Computed values

## tetragonal barium disilicide (BaSi₂) (I4₁/amd, No. 141), spin-orbit: if heavy
r2SCAN with the coupling to phonons results
γ (r2SCAN, with SOC correction if any): 3.31 mJ/(mol K²)

## orthorhombic YGaC (Cmcm, No. 63)
vdW-DF-cx results
cell volume per atom: 16 A^3/atom